Computed values

tetragonal Pb<sub>3</sub>Hg<sub>2</sub>S<sub>4</sub>Se (I-4m2) / revTPSS (remark: doubtful: it includes the strain energy of another functional's geometry) / enthalpy of formation -0.20 eV per atom